Computed values

* CdTe [F-43m, no. 216], in shear on (111) along [11-2], other stresses relaxed: DFT (r2SCAN) normal strain ε<sub>n</sub> across the shear plane at γ = 21% -0.7 %, normal strain ε<sub>n</sub> across the shear plane at γ = 24.5% -1.0 %, normal strain ε<sub>n</sub> across the shear plane at γ = 28% -1.5 %, normal strain ε<sub>n</sub> across the shear plane at γ = 31.5% -1.9 %, normal strain ε<sub>n</sub> across the shear plane at γ = 35% -2.5 %, normal strain ε<sub>n</sub> across the shear plane at γ = 38.5% -2.9 %
* Au [Fm-3m, no. 225], in shear on (001) along [100], other stresses relaxed: DFT (r2SCAN) normal strain ε<sub>n</sub> across the shear plane at γ = 7% 1.9 %, normal strain ε<sub>n</sub> across the shear plane at γ = 10.5% 3.5 %
* SiC [P63mc], 4H polytype, in biaxial tension in (11-20), equal strains in the plane, free along its normal: DFT (r2SCAN) ε<sub>⊥</sub> at biaxial strain ε<sub>∥</sub> = 12% -1.4 %, ε<sub>⊥</sub> at biaxial strain ε<sub>∥</sub> = 14% -1.4 %, ε<sub>⊥</sub> at biaxial strain ε<sub>∥</sub> = 16% -1.4 %, ε<sub>⊥</sub> at biaxial strain ε<sub>∥</sub> = 18% -1.3 %, ε<sub>⊥</sub> at biaxial strain ε<sub>∥</sub> = 20% -1.3 %
* HfO<sub>2</sub> [P2<sub>1</sub>/c, no. 14], baddeleyite structure, axes a < b < c, β = 100°, in shear on (101) along [010], other stresses relaxed: DFT (r2SCAN) normal strain ε<sub>n</sub> across the shear plane at γ = 16.5% 2.7 %, normal strain ε<sub>n</sub> across the shear plane at γ = 17.5% 3.5 %